Calculated properties

With rev-vdW-DF2, we obtain for c-CH2CH2CH2CH2CH on Al3Sc(111) with mixed Al/Sc termination a shortest C-Al distance (adsorbate C, surface Al) of 2.17 Å, a shortest C-Sc distance (adsorbate C, surface Sc) of 2.58 Å, a shortest H-Sc distance (adsorbate H, surface Sc) of 2.08 Å and a longest C-C bond length in the adsorbate of 1.56 Å.
Calculations on vtms adsorbed on Al-terminated θ-CuAl2(001) (vtms: vinyltrimethylsilane, SiC5H12) with rev-vdW-DF2 yield a shortest C-Al distance (adsorbate C, surface Al) of 2.01 Å, a d_C–C of the adsorbed species of 1.55 Å and a r(C–Si) within the adsorbate of 1.89 Å.
With rev-vdW-DF2, we obtain for CH3CC adsorbed on the (110) facet of Al3Ti with Al as the terminating layer a shortest C-Al distance (adsorbate C, surface Al) of 2.02 Å, a shortest C-Ti distance (adsorbate C, surface Ti) of 2.08 Å, a longest C-C bond length in the adsorbate of 1.52 Å and a longest intra-adsorbate C-H bond length of 1.11 Å.
With rev-vdW-DF2, we obtain for c-CCCCHCH on IrAl(110) with mixed Al/Ir termination a shortest C-Al distance (adsorbate C, surface Al) of 1.98 Å, a shortest C-Ir distance (adsorbate C, surface Ir) of 2.09 Å, a longest C-C bond length in the adsorbate of 1.49 Å and a longest intra-adsorbate C-H bond length of 1.10 Å.
With rev-vdW-DF2, we obtain for Al(CH3)3 adsorbed on the Al-terminated (100) face of RuAl after preadsorption of 6.5 CH3 species per nm² (1.07 nm² cell) a shortest C-Al distance (adsorbate C, surface Al) of 2.45 Å and a longest intra-adsorbate Al-C bond length of 2.01 Å.
Calculations on adsorbed CH3CH2CH2CH2 on the Al-terminated γ-TiAl(110) surface with rev-vdW-DF2 yield a shortest C-Al distance (adsorbate C, surface Al) of 2.02 Å and a d_C–C of the adsorbed species of 1.53 Å.
With rev-vdW-DF2, we obtain for CH3C(CH)CH2 adsorbed on the (110) facet of Al3Ta with Al as the terminating layer a shortest C-Al distance (adsorbate C, surface Al) of 2.06 Å and a longest C-C bond length in the adsorbate of 1.51 Å.
With rev-vdW-DF2, we obtain for EtCp adsorbed on Al/Ni-terminated NiAl(110) a shortest C-Al distance (adsorbate C, surface Al) of 2.16 Å, a shortest C-Ni distance (adsorbate C, surface Ni) of 2.15 Å and a longest C-C bond length in the adsorbate of 1.53 Å.
With r2SCAN+rVV10, we obtain for MgCp2 adsorbed on bare α-Al2O3(0001) (coverage 0.73 per nm², intact) (remark: partly dissociated, with a bond stretched by over 18%) a shortest adsorbate–surface C–Al distance of 2.10 Å, a shortest adsorbate–surface Mg–O distance of 1.97 Å, a largest Mg-C bond length change upon adsorption of 2.079 Å and a maximum change in C–C bond length upon adsorption of -0.035 Å.
Calculations on CF2 adsorbed on the clean Al(111) surface (coverage 0.91 per nm², intact) with r2SCAN+rVV10 (remark: at best metastable, as a reacted form is lower in r2SCAN+rVV10) yield a shortest adsorbate–surface C–Al distance of 2.08 Å and a largest C-F bond length change upon adsorption of 0.086 Å.
Calculations on CHC adsorbed on the Al/Co-terminated CoAl(110) surface with rev-vdW-DF2 yield a shortest C-Al distance (adsorbate C, surface Al) of 1.90 Å, a shortest C-Co distance (adsorbate C, surface Co) of 2.00 Å, a d_C–C of the adsorbed species of 1.34 Å and a r(C–H) within the adsorbate of 1.10 Å.